First-principles data

Si_W with an adjacent Se vacancy in freestanding single-layer 2H-WSe2 / rev-vdW-DF2 (remark: not checked against measurements) / Eb (energy released on pairing) for neutral pair from neutral constituents: 1.29 eV
C on Te's site beside a vacancy of Te across the layer in free-standing monolayer 2H-MoTe2 / rev-vdW-DF2 (remark: not checked against measurements) / Eb (energy released on pairing) for neutral pair from neutral constituents: 1.29 eV
LuSi (Cmcm), point defect Lu_i / DFT-PBEsol (remark: not checked against measurements; its lowest form is Lu on Si's site plus Si interstitial) / Eb (energy released on pairing) for Lu on Si's site and Si interstitial: 1.28 eV
O on N's site beside O on N's site in free-standing monolayer h-BN / r2SCAN+rVV10 (remark: depends on the cell's size; not checked against measurements) / Eb (energy released on pairing) for neutral pair from neutral constituents: 1.95 eV